Computed values

LAK on r2SCAN geometries gives an In atom (bonded to 5 O; 3.93 Å from the defect) at interstitial H (charge -1; as H on metal; nearest metals Zn at 1.6 Å, Zn at 1.8 Å, In at 2.7 Å, In at 2.7 Å and Zn at 3.2 Å) in amorphous form of InGaZnO₄ (remark: such values missed their lab check, which had only other elements; a learned potential made the glass; usually not the lowest form at this charge; includes a lasting rearrangement of the glass) a quadrupole coupling constant C_Q of ¹¹⁵In of -128 MHz.